| formula | case | method | remark | result |
|---|---|---|---|---|
| amorphous oxide of In and Ga in the atomic ratio 1:2 | O atom (bonded to 3 Ga; 3.56 Å from the defect) at an O vacancy holding one H (charge -1; as H on metal; the missing O was bonded to 1 In and 2 Ga; nearest metals Ga at 1.8 Å, In at 2.1 Å, Ga at 2.4 Å, In at 3.0 Å and Ga at 3.6 Å) | LAK on r2SCAN geometries | such values missed their lab check; a learned potential made the glass; it may ionize in a larger cell; metals trap two of the electrons, and in HSE06 such forms are almost never as stable as charge +1 | C_Q (e²qQ/h) of ¹⁷O 5.26 MHz |
| amorphous phase of In-Ga-Zn-O with 2:1:1 cation stoichiometry | In atom (bonded to 5 O; 3.99 Å from the defect) at an O vacancy holding one H (charge -1; as H on metal; the missing O was bonded to 1 Ga and 2 Zn; nearest metals Zn at 1.6 Å, Ga at 1.6 Å, Zn at 2.6 Å, Zn at 2.7 Å and Zn at 3.4 Å) | LAK on r2SCAN geometries | such values missed their lab check, which had only other elements; a learned potential made the glass; it may ionize in a larger cell; metals trap two of the electrons, and in HSE06 such forms are almost never as stable as charge +1 | ¹¹⁵In quadrupolar coupling constant C_Q -152 MHz |